Calculated properties

Ni3Si in Pm-3m, face: (1 0 0) | r²SCAN | minimum surface energy among terminations of the (100) plane: 2.43 J m⁻² | WF of the (100) termination with the lowest surface energy: 4.50 eV
La5B2N6 in C2/m, face: (1 0 0) | r²SCAN | minimum surface energy among terminations of the (100) plane: 0.92 J m⁻² | WF of the (100) termination with the lowest surface energy: 2.14 eV
Sc5S2 in No. 15, face: (1 0 0) | LDA | minimum surface energy among terminations of the (100) plane: 1.14 J m⁻² | WF of the (100) termination with the lowest surface energy: 2.99 eV